Task: estimate the DFT (r2SCAN) result for La₄GeN₃ (P2₁/m).
Answer: theoretical density 6.67 g/cc, energy above the lowest-energy combination of other phases 20 meV atom⁻¹, cohesive energy of the solid 5.60 eV per atom and density of states at the Fermi level 0.33 per eV per atom

Task: estimate the DFT (r2SCAN) result for K₂PtTe₂ (Immm).
Answer: theoretical density 5.37 g/cc, energy above the lowest-energy combination of other phases -45 meV atom⁻¹ and cohesive energy of the solid 3.35 eV per atom